formula & system & functional & E$_{def}$(surface) [eV] & deformation energy of the adsorbate [eV] & ΔE$_{int}$ of the deformed adsorbate and slab [eV] & nonlocal vdW term of the adsorption energy [eV] \\
\hline
P(NMe2)3 adsorbed on α-cristobalite SiO2(101) with 4.9 single silanols per nm² & adsorbed without dissociation, 0.61/nm² & r2SCAN+rVV10 & 0.23 & 0.09 & -1.31 & -0.44 \\